Simulation summary

Ba2LuPO6 (space group No. 225), under biaxial strain of +1.6% in the (001) plane, other dimensions fixed | optPBE-vdW (remark: without LO-TO splitting) | highest zone-center phonon frequency: 684 cm-1
LaRhIn5 (space group P4/mmm) | PBEsol | resistivity from phonons at 300 K (in the basal plane): 11.57 μΩ cm | resistivity from phonons at 300 K (along c): 16.87 μΩ cm | electron-phonon coupling constant λ: 0.247 | electrons' mean free path at 300 K: 14.07 nm
In5GaP4Sb2 (space group No. 156) | r2SCAN | lattice constant a: 4.271 Å | lattice constant c: 21.10 Å | density: 5.037 g/cm³ | mean distance to the nearest neighbour: 2.559 Å
Pd3PtSi2 (palladium platinum silicide) (space group No. 122) | MACE-MPA-0 (machine-learned potential) | shear modulus (Hill average): 46.65 GPa | Young's modulus (Hill average): 126.8 GPa | highest zone-centre vibration of the computed cell: 361.4 cm⁻¹ | Poisson's ratio (Hill average): 0.359 | longitudinal speed of sound in a polycrystal: 4.593 km/s | transverse speed of sound in a polycrystal: 2.151 km/s
CdCo2P2 (cadmium cobalt phosphide) (space group No. 139) | HSE06 | formation energy: -0.11 eV/atom
W-Mo compound W4Mo (space group No. 69) | EAM (force field) (remark: without LO-TO splitting) | highest zone-center phonon frequency: 253 cm-1
TiPtSi (titanium platinum silicide) (space group No. 62) | PBEsol | volume: 14.5 Å³/atom
Ba2PdGe (barium palladium germanide) (space group No. 160) | PBEsol | formation energy: -0.63 eV/atom
Ti-Mn-Co-Sn compound TiMnCoSn (space group No. 216) | HISS (remark: without LO-TO splitting) | highest zone-center phonon frequency: 305 cm-1
Y2TiNiCu2Al3 (space group No. 38) | SevenNet-l3i5 (machine-learned potential) | formation energy: -0.48 eV/atom
Sr-Ni-Mn-Zn compound SrNiMnZn (space group No. 160) | r2SCAN+rVV10 | formation energy: -0.07 eV/atom
D03 Cu3Al, (111) plane strained biaxially by +2% | PET-OMat-S (machine-learned potential) (remark: without LO-TO splitting) | highest zone-center phonon frequency: 291 cm-1